According to DFT-PBE, B2AsSb [R3m] (at 8 GPa) has an electron band mass of 0.29 m0.
At the optB88-vdW level, trigonal Al6 N1 P5 [P31m, no. 157] shows an electron band mass of 0.39 m0.
At the revPBE level, trigonal Ca1 Cd2 P2 [P-3m1, no. 164] shows an electron band mass of 0.13 m0.
At the DFT-PBEsol level, cubic Be1 O4 W1 [F-43m, no. 216] shows an electron band mass of 2.90 m0.